* monoclinic As1 Fr1 Se3(100) surface (P21), 14.8 Å thick film: HSE theoretical smallest direct gap 1.442 eV
* monoclinic Mo1 S8 Sn1 Zr2 (C2/m): DFT-LDA density of states within about 0.4 eV of the Fermi level 0.395 states/eV per atom
* monoclinic Hf1 O8 Ti1 Zr2 (C2/m): HSE lattice constant a 9.529 Å, lattice constant b 6.342 Å, lattice constant c 4.792 Å
* cubic Al3 Ba1 Mn1 (Pm-3m), Ca dopant on a Ba site, sublattice concentration 1/8: DFT-LDA (remark: doubtful: it includes the strain energy of another functional's geometry) substitution energy 0.08 eV
* rhombohedral Br1 Cl1 Cs2 F12 (R-3): SevenNet-0 (machine-learned potential) elastic constant C44 4.53 GPa, highest zone-centre vibration of the computed cell 587.1 cm⁻¹, energy of mixing from CsClF6 and CsBrF6 in the R-3 structure -3.383 meV/atom, Poisson's ratio (Hill average) 0.285, longitudinal speed of sound in a polycrystal 2.381 km/s, transverse speed of sound in a polycrystal 1.305 km/s
* trigonal Br1 Cu1 I1 Na1 (P3m1): HSE theoretical band gap 2.87 eV
* trigonal Al2 In3 N8 Sc3 (P3m1), Zn dopant on an Al site (site 2 of 2), sublattice concentration 1/4: GGA-PBEsol substitution energy 4.35 eV
* orthorhombic C1 Ge2 Si2 (Imm2), Al dopant on a Si site (site 1 of 4), sublattice concentration 1/20: r²SCAN+SOC density of states within about 0.4 eV of the Fermi level 0.099 states/eV per atom